Simulation summary

DFT-LDA gives MoZnN2 (space group P6_3/mmc, #194) a cell volume per atom of 9.5 Å3/atom.
r²SCAN gives BaWF6 (space group Fm-3m) (+2% uniaxial strain along [001], other dimensions held) (remark: without LO-TO splitting) a highest-frequency Γ mode without LO–TO splitting of 623 1/cm.